First-principles data

r²SCAN+rVV10 with HSE06 band edges run on ScAl3(111) (Pm-3m) on a ZnGeO3(0001) (R-3) substrate (remark: this method failed a lab check: a barrier's change between two metals on one substrate) finished: n-SBH = 0.90 eV, p-SBH = 3.56 eV
r2SCAN run on substitutional Ga on the Si site at the ZrSi(001)/Si(111) interface, 1.95×10¹⁴ atoms/cm² (remark: the contact is strongly strained; an idealized interface; this method failed its lab check) finished: total energy with the impurity replacing Si in the interior of Si minus that with it at the main interface site = 0.89 eV, E(Si site, 6th atomic layer of Si) − E(main interface site) = 0.83 eV, energy at the substitutional site in the third Si atomic layer relative to the main interface site = 0.46 eV, site energy when replacing a host atom in the second silicon atomic layer, with the main interface site taken as zero = 0.00 eV, substitutional impurity energy in the first atomic plane of silicon, referenced to the principal interfacial site = 0.17 eV, E(Si site, bulk ZrSi) − E(main interface site) = 0.64 eV
r2SCAN run on interface between PtIn2 and diamond(001) finished: interface energy per unit area = 4.75 J/m^2
r2SCAN run on amorphous Be0.9Lu0.1O0.64N0.27 on GaN (remark: a learned potential made the glass) finished: density of the dielectric = 3.754 g/cm^3, optical permittivity of the dielectric = 3.345